{"compound": "BiSeO3Cl", "space_group": "P2_12_12_1", "system": "neutral selenium monovacancy (V_Se), 24-atom cell", "method": "PBEsol", "total spin magnetic moment of the cell [μ_B]": 2, "maximum atom-resolved spin moment [μ_B]": 0.664}
{"compound": "Ga5AlNP5", "space_group": "Pm", "system": "neutral phosphorus on the gallium site (P_Ga) (site 4 of 5), 24-atom cell", "method": "PBEsol+D3(BJ)", "calculated occupied-unoccupied gap [eV]": 0.000}
{"compound": "Ba2Au3", "space_group": "R-3m", "system": "neutral oxygen at an interstitial site (O_i), 35-atom cell, Au-rich", "method": "r2SCAN", "defect formation enthalpy ΔHf [eV]": -3.50}
{"compound": "(100)-oriented Cs3AuGe4 surface", "space_group": "Pmmn", "system": "10.7 Å film", "method": "r2SCAN+D3(BJ)-ATM", "calculated minimum direct energy gap [eV]": 0.409}
{"compound": "Ag3Au2In", "space_group": "P1", "method": "BLYP", "electronic density of states near the Fermi level (within about 0.4 eV) [states/eV per atom]": 0.292}
{"compound": "Cd5ZnS4Te2", "space_group": "P3m1", "system": "P substituting for Te (site 2 of 2), 1 in 8", "method": "HSE06", "remark": "doubtful: it includes the strain energy of another functional's geometry", "ΔE_sub [eV]": 1.40}
{"compound": "Sr2CoTcO6", "space_group": "I4/m", "system": "(100) surface, 8.2 Å film", "method": "HISS", "remark": "not the ground state", "net magnetization [Bohr magnetons per atom]": 0.20}
{"compound": "(100)-oriented U2Pt2In surface", "space_group": "P4/mbm", "system": "7.7 Å film", "method": "r2SCAN", "remark": "not the ground state", "net magnetization [Bohr magnetons per atom]": 1.07}
{"compound": "Zn2STe", "space_group": "R3m", "method": "DD-r2SCANH", "calculated width of the largest electronic gap close to EF [eV]": 1.609, "calculated occupied-unoccupied gap [eV]": 1.609, "measured": "ZnS0.5Te0.5 (alloy): band gap = 2.36 eV"}
{"compound": "(110)-oriented MoCu surface", "space_group": "P4/mmm", "system": "3.6 Å film", "method": "optB86b-vdW", "electronic density of states near the Fermi level (within about 0.2 eV) [states/eV per atom]": 0.645}
{"compound": "NbCoAl", "space_group": "Pnma", "method": "MACE-MPA-0 (machine-learned potential)", "frequency of the lowest Γ-point optical mode (negative values denote imaginary frequencies) [1/cm]": 78.06}
{"compound": "HfTiTa2Pt2S12", "space_group": "P1", "method": "rev-vdW-DF2", "remark": "doubtful: it relaxed to a cell whose proportions differ from the given one's by over 8%", "average volume per atom [Å3/atom]": 19.8}
{"compound": "Tl2InN3O6", "space_group": "C2", "method": "r2SCAN", "θD from elastic constants [K]": 166.3}
{"compound": "BiSb3S3Te3", "space_group": "Pm", "system": "ultrathin sheet, 1 layer", "method": "revTPSS", "remark": "doubtful", "VBM depth below vacuum [eV]": 5.24}
{"compound": "Ag4Zn2Ga5", "space_group": "C2/m", "method": "r2SCAN+SOC", "electronic density of states near the Fermi level (within about 0.4 eV) [states/eV per atom]": 0.297}
{"compound": "La2InGa", "space_group": "Fm-3m", "method": "rev-vdW-DF2", "remark": "doubtful: it includes the strain energy of another functional's geometry", "E_form [eV per atom]": -0.53}